r²SCAN predicts that Ti2CN (space group P-3m1, no. 164) has an a-axis length of 3.028 Å, a cell parameter along the c axis of 14.82 Å, a volumetric mass density of 5.154 g/cc and a ⟨dNN⟩ of 2.122 Å.
OFR2 predicts that Mg4Pt3AuGa2 (space group C2) has a calculated band gap of 0.0 eV.
r²SCAN predicts that VGe2W3 (space group P4/mmm) has a volumetric mass density of 13.85 g/cc, a ⟨dNN⟩ of 2.690 Å, an a-axis length of 3.256 Å, a cell parameter along the c axis of 8.455 Å and an average nearest-neighbor distance at the 14-coordinate Ge site of 2.888 Å.
TASK gives Al2BP3 (space group I-4m2, no. 119) a calculated band gap of 1.5 eV.
PBEsol0 gives SrFe2O6 (space group P-31m) (on the lattice of SrRu2O6) a total magnetic moment per atom of 0.7 μB/atom.
r²SCAN gives MgS2 (space group Pa-3) (-1% biaxial strain in the (001) plane) an elastic strain energy of 1.806 meV atom⁻¹ and an average in-plane normal stress (+ tensile, − compressive) of -1.489 GPa.
GGA-PBEsol gives AgAu2In (space group P4/mmm, no. 123) an average DOS within approximately ±0.4 eV of the Fermi level of 0.288 states/eV per atom and a highest Γ-point phonon frequency of the simulation cell of 155.8 cm⁻¹.
rVV10 gives LuH2Cl (space group R-3m, no. 166) a formation enthalpy of -1.3 eV atom⁻¹.